Crystal, Space group, Case, Method, Remark, Result
H interstitial in low-density amorphous InGaZnO4 (5.24 g/cm³), -, "simulation cell of 168 atoms, sample ID 3", DD-PBE0 + transition-state theory with r2SCAN prefactors, "a learned potential made the glass; the activation energy is too high, to judge by measurements", lg(D / cm² s⁻¹) at 100 °C for q = +1 -18.7; lg(D / cm² s⁻¹) at 200 °C for q = +1 -15.3; lg(D / cm² s⁻¹) at 300 °C for q = +1 -13.0; lg(D / cm² s⁻¹) at 400 °C for q = +1 -11.4
La-doped polar orthorhombic ZrO2 (Pca2₁) with La on 12.5% of cation sites and charge-compensating vacancies on 3.12% of O sites, -, "ε_biax = 0%, (001) film, one Zr28La4O62 SQS, monodomain, axes: 1 long, 3 along P (P = 0 in fluorite)", PBEsol, not checked against measurements; the polar phase is strongly distorted, "d33,f (clamped film, out-of-plane) -0.50 pm/V"
Co at the Cu(111)/3C-SiC(111) coincidence interface with Si-terminated SiC, -, "solute coverage 1 atom per 0.72 nm², 13:9 coincidence cell, 13.9° rotation, SiC strained -1.4% and -1.4%", r²SCAN, "this method missed its lab check; an idealized interface, with no sites tried inside the SiC; the conductor would break within itself first", "Rice-Wang change in work of separation per solute atom, solute on the Cu fracture surface (negative if embrittling) 0.27 eV; areal change in interface separation energy caused by the solute, solute left on the Cu surface 0.06 J/m²"
wurtzite AlN with 16.7% Mg and 16.7% Hf on the cation sublattice, -, "fully relaxed, single Al32Mg8Hf8N48 SQS, single domain", r²SCAN, not checked against measurements, C11 312 GPa; C12 137 GPa; C13 119 GPa; C33 234 GPa; C44 101 GPa
wurtzite-type Al0.67Sc0.33N containing 8.33 at.% substitutional phosphorus on an anion basis, -, "unstressed, disorder represented by a single Al32Sc16P4N44 quasirandom cell", PBEsol, -, "longitudinal bulk acoustic wave velocity along the c axis, open circuit 8.64 km/s"
m-zirconium oxide, -, "substitutional Cr impurity at the Zr site, energetically preferred configuration in each charge state", HSE06, not checked against measurements, "charge-state -2 relaxation volume, Fermi level pinned to the valence band edge 3.0 Å³; defect relaxation volume in charge state -2 at EF = E_CBM 4.1 Å³"
wurtzite AlN with 16.7% Ca and 16.7% Hf on the cation sublattice, -, "(0001)-oriented film at +1% biaxial strain, single Al32Ca8Hf8N48 special quasirandom structure", r2SCAN+rVV10, -, average Born dynamical charge of N transverse to the c axis -2.70 e; mean Z*33 of N (3 ∥ c) -2.85 e
gaseous Cu(hfac)2(NCMe), -, "NCMe: acetonitrile, hfac: hexafluoroacetylacetonato", PBE0-D3(BJ), -, electric dipole moment 4.73 D; HOMO energy level -7.76 eV; computed E_LUMO − E_HOMO 4.74 eV; ZPE 477.3 kJ mol⁻¹; standard molar entropy S°_m(298 K) 825 J/(mol K); harmonic frequency of the strongest IR band 1241 cm⁻¹
amorphous SiO2 with 4.1 OH per nm², -, "reaction O-H* + Hf(NMe2)4 → O-Hf(NMe2)3* + HNMe2 (Hf(NMe2)4 = tetrakis(dimethylamido)hafnium) at a full inhibitor layer of pivalic acid (bound by tBuCOOH + OH* → C5H9O2* + H2O; 2.8 per nm²), less one molecule per cell,, 1.45 nm² cell, gas at 10 Pa", transition-state theory on r2SCAN+rVV10, "not checked against measurements; from a constrained structure, not a true saddle; one patch of a glass that a learned potential made; the slab has a lower form; the true top may be higher; with estimated vibrations", "Arrhenius Ea of the reaction from the adsorbed state at 250 °C 0.33 eV; log10 of the prefactor of the reaction from the adsorbed state in s⁻¹ at 250 °C 9.9; log10 of the first-order rate constant for reaction of the adsorbed species, in s⁻¹, at 250 °C 6.7; log10 of the backward rate constant (s⁻¹) at 250 °C -0.8; log10 of the reaction probability at 250 °C -4.3"
In-Ga-O in the amorphous phase (In:Ga at. ratio 1:5), -, "O atom (bonded to 3 Ga; 3.13 Å from the defect) at an O vacancy (charge 0; the missing O was bonded to 1 In and 2 Ga; nearest metals In at 1.5 Å, Ga at 1.8 Å, Ga at 2.5 Å, Ga at 3.4 Å and Ga at 3.7 Å)", LAK on r2SCAN geometries, such values missed their lab check; a learned potential made the glass, ¹⁷O quadrupolar coupling constant C_Q 6.54 MHz
reaction Si(NH2)3(N(CH3)(SiH3)) + HF → SiH3(NHCH3) + SiF(NH2)3 in aqueous solution, -, "1 mol dm⁻³ in pure water, undissociated forms, no explicit solvent", ωB97M-V/SMD//B3LYP-D4, checked against only a few measurements; the continuum hydrates HF too weakly, Gibbs free energy of reaction at 25 °C -94.9 kJ mol⁻¹; ΔrE (electronic) -81.2 kJ mol⁻¹
S adatom on Pt(111), -, -, transition-state theory on r2SCAN+rVV10, this method missed its lab check on barriers; the program warned about an electronic state, adatom hop rate per path along the easy diffusion direction at 25 °C 0.95 s⁻¹; adatom hop rate per path along the easy diffusion direction at 100 °C 370 s⁻¹; adatom hop rate per path along the easy diffusion direction at 250 °C 330000 s⁻¹; adatom hop rate per path along the easy diffusion direction at 400 °C 1.4e+07 s⁻¹
hydroxylated bixbyite In2O3(111) (3.4 bridging OH nm⁻²) after exchange of 1.1 OH nm⁻² for F, -, in-plane supercell area: 1.78 nm2, r2SCAN+rVV10, -, no. of broken back bonds (whole cell) 0.0
gaseous GaH(OMe), -, name: hydrido(methoxo)gallium, binary-encounter-Bethe (BEB) theory on Hartree-Fock orbitals with an ωB97M-V threshold, not checked against measurements, electron-impact total ionization cross section (TICS) at 10 eV 0.241 Å²; electron-impact total ionization cross section (TICS) at 12 eV 0.517 Å²; electron-impact total ionization cross section (TICS) at 15 eV 1.30 Å²; electron-impact total ionization cross section (TICS) at 20 eV 2.87 Å²; electron-impact total ionization cross section (TICS) at 30 eV 5.20 Å²; electron-impact total ionization cross section (TICS) at 50 eV 7.22 Å²
gas-phase ligand-exchange reaction SiF4 + AlCl3 → SiClF3 + AlCl2F, -, -, transition-state theory with Eckart tunneling on PW6B95-D3(BJ)//ωB97X-D3(BJ), not checked against measurements, base-10 logarithm of the limiting high-pressure rate constant k∞ in cm³ molecule⁻¹ s⁻¹ at 100 °C -17.3; base-10 logarithm of the limiting high-pressure rate constant k∞ in cm³ molecule⁻¹ s⁻¹ at 200 °C -16.6; base-10 logarithm of the limiting high-pressure rate constant k∞ in cm³ molecule⁻¹ s⁻¹ at 300 °C -16.2; base-10 logarithm of the limiting high-pressure rate constant k∞ in cm³ molecule⁻¹ s⁻¹ at 400 °C -15.8
Σ37 (743)[-111] symmetric tilt grain boundary in CsCl-type RuAl, -, -, r²SCAN, not checked against measurements; may depend on the cell's size, grain boundary energy 1.372 J/m²; excess volume per unit area 0.19 Å
β-lithium aluminide, Fd-3m, -, TASK, not checked against measurements, "resistivity–mean free path product, constant-λ approximation 111 ×10⁻¹⁶ Ω m²"
gaseous Mo(iPrCp)2H⁺, -, "singlet, rearranged, cation of: hydridobis(isopropylcyclopentadienyl)molybdenum", ωB97X-D3(BJ), a ground state's spin is unsure, Hirshfeld atomic charge of Mo 0.48 e
decomposition of CH3CH2OH* to CH2CH2OH* + H* on the (0001) surface of ruthenium precovered with ethylbenzene at 1.3 molecules per square nanometer, -, "1.59 nm² cell, PhEt: ethylbenzene", harmonic transition-state theory on r2SCAN+rVV10//rev-vdW-DF2, the same calculation in rev-vdW-DF2 missed its lab check on clean surfaces' barriers; any barrier to entering the layer is left out, "base-10 logarithm of the reaction probability per incident gas molecule at 300 °C, if not blocked by the layer -2.7"
gas-phase dissociative ionization e⁻ + VO(OiPr)3 → VO(OiPr)2 + OiPr⁺ (rearranged) + 2 e⁻, -, -, B2GP-PLYP-D3(BJ)//ωB97X-D3(BJ), not checked against measurements, thermochemical threshold at 0 K 9.85 eV
freestanding (001)-oriented monoclinic Hf0.5Zr0.5O2 (P21/c) thin film with a thickness of 6 cation layers, -, "alternate-plane Hf/Zr ordering, 2 O_ads (peroxo) per 27 Å² on each side", r2SCAN+rVV10, not checked against measurements; rough, triplet energy relative to the singlet 3.0 eV
pair of neutral Fe and Tc atoms in vacuum, -, "lowest electronic state found, classical scattering, repulsive part of the potential, vs. center-of-mass energy", scalar-relativistic r2SCAN, not checked against measurements, cross section for momentum transfer at an energy of 100 eV 3.55 Å²; cross section for momentum transfer at an energy of 300 eV 2.33 Å²; cross section for momentum transfer at an energy of 1000 eV 1.35 Å²; cross section for momentum transfer at an energy of 3000 eV 0.722 Å²
Nb on Mo's site beside N on S's site in free-standing monolayer 2H-MoS2, -, -, dielectric-dependent range-separated hybrid r2SCAN, depends on the cell's size; such values missed their lab check, transition level ε(+/0) measured from the VBM 0.10 eV; transition level ε(+/0) measured down from the CBM 2.65 eV; (+1/0) charge transition level relative to the vacuum level -6.56 eV
the reaction Al(MeCp)Cl* → AlCl* + (MeCp)* on Al/Sc-terminated Al3Sc(111), -, -, harmonic transition-state theory on RPBE//rev-vdW-DF2, the saddle is mainly another motion than the bond's breaking, log10(kf/s⁻¹) at 200 °C 8.9; log10(kf/s⁻¹) at 300 °C 9.4; log10(kf/s⁻¹) at 400 °C 9.8; base-10 logarithm of the per-site reverse rate constant in s⁻¹ at 300 °C and unit coverages 4.9
CaC2-type yttrium dicarbide, -, r²SCAN geometry, PBEsol + Boltzmann transport with a constant mean free path, the same calculation in r2SCAN missed its lab check, apparent carrier conc. n_Hall at 295 K (from magnitude of avg. RH) 1.97 ×10²² cm⁻³; Hall-effect mobility at 295 K per nm of carrier mean free path 3.04 cm2/V·s
"H-terminated Si(100)-(2×1), one H per surface dimer atom", -, "HfCl4 adsorbed, 1.18 nm² periodic slab model", transition-state theory on r2SCAN+rVV10, not checked against measurements, "molecular desorption activation energy from the local Arrhenius slope at 250 °C 0.35 eV; log10 A (s⁻¹), molecular desorption, 250 °C 16.2; base-10 logarithm of the rate constant for desorption of the intact molecule in s⁻¹ at 150 °C 12.1; base-10 logarithm of the rate constant for desorption of the intact molecule in s⁻¹ at 250 °C 12.9"
gas-phase ion-pair formation e⁻ + (SiMe2OMe)2O → CH3Si(O)(CH3)OCH3⁻ + SiMe2(OMe)⁺ + e⁻, -, "parent molecule: 1,3-dimethoxytetramethyldisiloxane", B2GP-PLYP-D3(BJ)//ωB97X-D3(BJ), not checked against measurements, thermochemical threshold at 0 K 8.88 eV
"1T-PtSe2 monolayer, free-standing, with one top-side Se point vacancy and one K atom", -, -, RPBE on r2SCAN+rVV10 geometries, the same calculation in r2SCAN+rVV10 missed its lab check, "adsorption energy at the most stable site, relative to the isolated atom (positive = bound) 2.23 eV; energy change from an adatom on the pristine sheet to the most stable site -0.79 eV"
initially unpassivated iridium (111) surface with bromine adsorbed to an areal density of 3.9 atoms/nm², -, "reaction 1/2 Br2(g) → Br(surface), in-plane supercell area: 0.76 nm2", rev-vdW-DF2//r2SCAN+rVV10, r2SCAN+rVV10 missed its lab check, average reaction energy from zero to this coverage -1.73 eV; average reaction energy from 1.3 per nm² to this coverage -1.69 eV
hydrogen interstitial close to the amorphous ZrO2/amorphous Al2O3 interface, -, "1.7 Å from interface 1 in a-Al2O3, bonded to 1 O for q = +1 and to 1 Al for q = -1", r²SCAN, "one site in one model; the H stays a proton, with its electrons on the stack's own atoms; the same calculation in HSE06 missed its lab check", effective correlation energy U_eff at charge state 0 -1.52 eV
"amorphous multicomponent oxide with In, Ga and Zn cations in a mole ratio of 1:1:4", -, "O atom (bonded to 4 Zn; 3.90 Å from the defect) at interstitial H (charge +1; as a hydroxyl; nearest metals Zn at 2.4 Å, Zn at 2.4 Å, Zn at 2.5 Å, Zn at 2.7 Å and Zn at 2.8 Å)", HSE06 on r2SCAN geometries, such values missed their lab check; a learned potential made the glass, ¹⁷O quadrupolar coupling constant C_Q 2.98 MHz
bare W(110) slab, -, "full inhibitor layer of trimethoxy(propyl)silane (bound by Si(nPr)(OMe)3 → SiC5H13O2* + CH2O* + ½ H2), A = 1.48 nm², θ = 2.0 molecules nm⁻²", rev-vdW-DF2//r2SCAN+rVV10, r2SCAN+rVV10 missed its lab check on layers' densities and losses; its electronic state is in doubt, mean energy of reaction per molecule -2.00 eV; reaction energy for returning the most weakly bound molecule to the layer -1.71 eV